r²SCAN gives AcPd₃Au₂ in P6/mmm a unscreened plasma energy of free electrons of 4.28 eV, a least unscreened plasma energy over polarisations of 3.26 eV, a lowest plasmon of 8.63 eV, a plasmonic quality −ε1/ε2 at 633 nm of 0.02, a sunlight absorbed by an opaque piece of 43 % and a daylight through a 10 nm film of 25 %. r²SCAN gives CaLaPt8B2 in P6/mmm a unscreened plasma energy of free electrons of 3.94 eV, a least unscreened plasma energy over polarisations of 3.41 eV, a lowest plasmon of 21.55 eV, a plasmonic quality −ε1/ε2 at 633 nm of 0.16, a sunlight absorbed by an opaque piece of 41 % and a daylight through a 10 nm film of 27 %. r²SCAN gives Zr3Pd4In2 in P-3m1 a unscreened plasma energy of free electrons of 2.22 eV, a least unscreened plasma energy over polarisations of 2.09 eV, a lowest plasmon of 12.20 eV, a sunlight absorbed by an opaque piece of 44 %, a daylight through a 10 nm film of 31 % and a width of hyperbolic range of 0.00 eV. r²SCAN predicts that ScAuZnIn in F-43m has a unscreened plasma energy of free electrons of 5.61 eV, a lowest plasmon of 12.58 eV, an interband onset of 0.41 eV, a plasmonic quality −ε1/ε2 at 633 nm of 0.35, a sunlight absorbed by an opaque piece of 39 % and a daylight through a 10 nm film of 21 %.